The reaction GeH3SiH3(g) + H* → GeH3* + SiH4(g) (exchange with a surface group; the molecule's Ge atom gives one of its own H atoms to the leaving group, and takes the surface's) at a surface Ge atom next to Ge on H/Si(001)-(2×1) surface (simulation box cross-sectional area: 2.36 nm2) was studied in r²SCAN+rVV10, where its length of the new Ge-Ge bond in the product equals 2.42 Å and its length of the new Ge-H bond in the product equals 1.53 Å.